Simulation summary

Compound & Symmetry & Case & Theory & Remark & Calculated energy band gap [eV] \\
\hline
C$_2$SiV & P3m1, no. 156 & (11$\bar{2}$0) surface, 7.8 Å thick & DFT-PBE & doubtful: the gap is so narrow that the bands may be crossed or inverted & 0.03 \\